Computed values

| Formula | Symmetry | Case | Functional | Remark | Result |
|---|---|---|---|---|---|
| amorphous TiSi2O6 | - | one CO molecule, at one cell's bottleneck, in a ring of 3 Ti, 3 Si and 6 O atoms, centred 2.06 Å from the nearest atom of the undisturbed glass, closest contact C to O 2.52 Å, at the transition state | r2SCAN+rVV10 | a learned potential made the glass | atoms-in-molecules (AIM) net molecular charge -0.04 e; molecular bond length 1.141 angstrom; maximum host-atom displacement 0.50 angstrom; glass-network distortion energy ΔE_dist 0.46 eV |
| the reaction Ir(hfac)(CO)2* + H* → Ir(CO)2* + Hhfac* on Ir(211) precovered with 5.5 H per nm² | - | 1.82 nm² cell, Hhfac: hexafluoroacetylacetone (enol), hfac: hexafluoroacetylacetonate | RPBE//rev-vdW-DF2 | the clean surface's value is doubtful; the clean surface's cell may differ in width | change in apparent activation energy relative to the clean surface, both measured from the gas phase 1.35 eV |
| gaseous OsCl3 | - | name: osmium trichloride | G0W0@ωB97X-D3(BJ)//ωB97X-D3(BJ) | not checked against measurements | binding energy of occupied level 13, counted from the highest, with levels of like energy grouped 13.8 eV; binding energy of occupied level 14, counted from the highest, with levels of like energy grouped 13.8 eV; binding energy of occupied level 15, counted from the highest, with levels of like energy grouped 13.8 eV; binding energy of occupied level 16, counted from the highest, with levels of like energy grouped 14.7 eV; binding energy of occupied level 17, counted from the highest, with levels of like energy grouped 15.0 eV; binding energy of occupied level 18, counted from the highest, with levels of like energy grouped 15.0 eV |
| atomic H on the stepped Rh(211) surface | - | the most weakly bound atom of an adsorbed layer of 15.5 H atoms/nm² (11 per cell), with the others left on the surface, most stable site | rev-vdW-DF2 | - | smallest of the three hydrogen vibration frequencies in the rigid-lattice approximation 737 cm⁻¹; ν_mid(H) (middle of 3 modes, fixed host) 808 cm⁻¹; frequency ν of the stiffest of the three localized H modes with the host held fixed 1147 cm⁻¹ |
| N(SiH3)3 (TSA) adsorbed on clean titanium (0001) | - | coverage 0.84 per nm², reacted: split into Si3NH3 (on Ti) and 6 × H (on Ti), 6 Si-H bonds opened | vdW-DF2 | the same calculation in r2SCAN+rVV10 missed its lab check | energy change on reactive adsorption of the gas-phase molecule (negative if exothermic) -7.15 eV |
| hexagonal La2O3 | P-3m1 | Al on La's site next to Al on La's site, charge +1, spin 1/2, about C1 symmetry | HSE | - | N↑ − N↓ summed over all Al atoms 0.00 electrons; N↑ − N↓ summed over all La atoms -0.01 electrons; N↑ − N↓ summed over all O atoms 1.01 electrons |
| wurtzite GaN | - | complex of Fe on the Ga site and F on the N site, most favourable atomic arrangement for each defect charge | HSE | not checked against measurements | ΔEf (q = +2, EF = E_VBM) at a hydrostatic volume change ΔV/V0 = -1.5% 136 meV; ΔEf (q = +2, EF = E_VBM) at a hydrostatic volume change ΔV/V0 = +1.5% -136 meV; change in defect formation energy at -2% biaxial strain in the (001) plane for charge state +2, with the Fermi level at the VBM 410 meV; change in defect formation energy at +2% biaxial strain in the (001) plane for charge state +2, with the Fermi level at the VBM -169 meV; ΔE_form (-1% strain, uniaxial stress ∥ [100], q = +2, EF at VBM, most stable orientation) 140 meV; ΔE_form (+1% strain, uniaxial stress ∥ [100], q = +2, EF at VBM, most stable orientation) -4 meV |
| a single Ni adatom on bare α-Al2O3(0001) | - | - | rev-vdW-DF2 | the same calculation in r2SCAN+rVV10 missed its lab check on metal adatoms; the program warned about an electronic state; functionals disagree on its spin | atomic adsorption energy with respect to the isolated atom (negative means binding) -1.794 eV |
| amorphous Si40C44H60 (SiC:H, [H] = 42 at.%) | - | reaction Si-C + H2S → Si-SH + H-C of one molecule with one Si-C bond, at a representative 1.88 Å Si–C bond, with the attacked Si coordinated by 4 C, and the leaving C by 2 H and 2 Si at 107°, 108° and 111° to that bond | PBE0-D3(BJ) on r2SCAN+rVV10 geometries | barely checked against measurements; the glass is a bond-switching model; probably about 0.2 eV too low, to judge by coupled cluster on molecules | energy of the transition state with respect to the separated reactants (free molecule and glass) 2.68 eV; ETS − E(lowest state of the molecule beside the bond) 2.99 eV |
| atomic Al adsorbed on Al/Ru-terminated RuAl(110) | - | - | rev-vdW-DF2 | - | Bader net charge Q_ads 0.94 e; ΔΦ (after minus before adsorption) at one adsorbate per 1.01 nm² -0.22 eV; wavenumber of the stiffest harmonic adsorbate mode 296 cm⁻¹ |
| indium zinc oxide (amorphous, 5 In per 1 Zn) | - | O atom (bonded to 3 In; 3.00 Å from the defect) at an O vacancy (charge +2; the missing O was bonded to 4 In; nearest metals In at 2.4 Å, In at 2.4 Å, In at 2.6 Å, In at 2.7 Å and In at 3.6 Å) | r²SCAN | not checked against measurements; a learned potential made the glass; without the cell's charged background, about 0.2 eV higher per unit of positive charge; with the core hole its sign may differ | O 1s binding energy shift in the initial-state approximation, relative to the O mean in the pristine film -0.24 eV; initial-state O 1s core-level binding energy shift relative to the same atom in the defect-free structure 0.16 eV |
| isolated Co adatom on Cu(110) under 1.5% biaxial tensile strain | - | - | RPBE | not checked against measurements; the adatom is metastable, as it's lower once it enters or rearranges the surface | activation energy for adatom hopping along the easiest direction 0.304 eV; Ed (hopping, second easiest direction) 1.277 eV; energy barrier for the exchange mechanism with a surface atom 0.317 eV |
| Ni_i in a-SiBCN:H (8% H) | - | lowest-energy site per supercell, averaged over supercells | DD-PBE0 on r2SCAN geometries | not checked against measurements; the glass is a bond-switching model; the guest binds to a flaw of the glass in some cells; charge or spin leaves the guest in some cells | (0/+1) donor level above the valence band 2.07 eV |
| the aqueous cleavage of the Si-N bond of Si(NHSiH3)(NH2)2-NHSiH3 (a cluster model of silicon nitride) by H2PO4⁻ | - | 3 further explicit waters, etchant at 1 mol/L, associative path | LC-ωPBE-D3(BJ)/SMD//B3LYP-D4 | this method missed its lab check; ωB97M-V's Si-N barriers are far below those from measured etch rates | ΔG‡ at 25 °C (maximum rise in G from the reactants or any prior minimum) 34.7 kJ mol⁻¹; log10 of the per-bond transition state theory rate in s⁻¹ at 25 °C in 1 M etchant 6.7 |
| rhombohedral Sb2Te3 | R-3m, no. 166 | Mn interstitial, best-case growth conditions for incorporation, μ_Mn = -1.04 eV with the elemental standard state as zero | r2SCAN+rVV10 with HSE06 band edges | an unsure finite-size correction; a lower state may be missing; not checked against measurements | formation energy in the +2 charge state with the Fermi level at the valence band maximum 0.68 eV; midgap formation energy 1.11 eV |
| α-cristobalite SiO2(101) with a single-silanol density of 4.9 nm⁻² | - | band of the O-H stretch of weakly hydrogen-bonded OH bonded to Hf and Si (one mode per cell) at the reacting site after the step O-HfCl3* + iPrOH → O-HfCl2(OiPr)* + HCl (earlier: HfCl4 binds at O-H and loses Cl as HCl), in-plane cell area of 1.6 nm² | r2SCAN+rVV10 | such values missed their lab check in r2SCAN+rVV10; the product may have lower forms; rough for a hydrogen-bonded group | band position with Morse anharmonic correction 3388 cm⁻¹ |
| reaction H2O2 + Si(OH)3(SiH(SiH3)2) → H2O + Si(OH)3(OSiH(SiH3)2) in water | - | solutes in molecular (undissociated) form, 1 M in pure water, implicit solvation only | PBE0-D3(BJ)/SMD//B3LYP-D4 | checked against only a few measurements | reaction Gibbs energy ΔrG at 25 °C -494.8 kJ mol⁻¹ |
| reaction Si(CH3)3(OCH(CH2N(CH3)2)(CH3))* → Si(CH3)2(OCH(CH2N(CH3)2)(CH3))* + CH3* on Ni(111) | - | - | harmonic transition-state theory on optB88-vdW//rev-vdW-DF2 | the same calculation in rev-vdW-DF2 missed its lab check on barriers | log10 k_fwd (s⁻¹) at 200 °C -7.8; log10 k_fwd (s⁻¹) at 300 °C -4.4; log10 k_fwd (s⁻¹) at 400 °C -2.0; log10 of the site-normalized backward rate constant in s⁻¹ at unit coverages, 300 °C -6.5; log10 of the reaction probability per incident gas molecule at 300 °C -9.5 |
| cubic ZnS (F-43m) with Ga on 6.25% of the Zn sites (1.6×10²¹ cm⁻³) | - | periodic array of neutral dopants, at the undoped r2SCAN lattice, no spin-orbit coupling | HSE06 on r2SCAN geometries | not checked against measurements | theoretical average position of the spin-majority impurity-derived gap band with respect to the valence band top 2.87 eV; theoretical lower edge of the majority-spin in-gap impurity band relative to the VBM 2.51 eV; theoretical E_top − E_VBM of the majority-spin in-gap impurity band 2.90 eV; fractional occupation of the majority-spin impurity band in the band gap 100 %; Ga-projected weight of the in-gap impurity band (majority spin) 40 %; proportion of the impurity-induced majority-spin gap states on the gallium atom's nearest neighbours 46 % |
| gallium zinc oxide (amorphous, 2 Ga per 1 Zn) | - | O atom (bonded to 1 Ga and 2 Zn; to 2 Ga and 2 Zn without the defect; 3.55 Å from the defect) at interstitial H (charge -1; as a hydroxyl; nearest metals Zn at 2.3 Å, Ga at 2.4 Å, Zn at 2.9 Å, Ga at 2.9 Å and Ga at 3.1 Å) | r²SCAN | not checked against measurements; a learned potential made the glass; metals trap two of the electrons; includes a lasting rearrangement of the glass; without the cell's charged background, about 0.2 eV higher per unit of positive charge; with the core hole its sign may differ | O 1s binding energy shift in the initial-state approximation, relative to the O mean in the pristine film -0.60 eV; initial-state O 1s core-level binding energy shift relative to the same atom in the defect-free structure -0.52 eV |
| amorphous In-Ga oxide (In:Ga = 2:1) | - | O atom (bonded to 3 In and 1 Ga; 3.25 Å from the defect) at an O vacancy (charge 0; the missing O was bonded to 2 In and 1 Ga; nearest metals Ga at 1.5 Å, In at 1.9 Å, In at 2.4 Å, In at 3.2 Å and Ga at 3.3 Å) | r²SCAN | not checked against measurements; a learned potential made the glass; with the core hole its sign may differ | O 1s binding energy shift in the initial-state approximation, relative to the O mean in the pristine film 0.20 eV; initial-state O 1s core-level binding energy shift relative to the same atom in the defect-free structure -0.14 eV |
| HCHO on clean monoclinic ZrO2(-111) | - | intact molecule, surface coverage 0.75 nm^-2 | rev-vdW-DF2//r2SCAN+rVV10 | a bond of the surface opens | E_slab+ads − E_slab − E_ads,free -1.61 eV |
| reaction AlH2(Cp)* → AlH2* + (Cp)* on Al/Cu-terminated θ-CuAl2(101) | - | - | harmonic transition-state theory on rev-vdW-DF2 | this method missed its lab check on barriers; no saddle was found on the path | log10 k_fwd (s⁻¹) at 200 °C 7.0; log10 k_fwd (s⁻¹) at 300 °C 8.2; log10 k_fwd (s⁻¹) at 400 °C 9.0; log10 of the site-normalized backward rate constant in s⁻¹ at unit coverages, 300 °C 8.5; log10 of the reaction probability per incident gas molecule at 300 °C 0.0 |
| 4H-SiC | - | Be on the Si site, polytype 4H, defect charge 0, local symmetry C1 | r²SCAN | the ground state's spin is unsure | minimum Be-C bond distance at the defect in the 96-site cell with one k-point 1.781 angstrom; total spin moment m_spin 2 Bohr magnetons |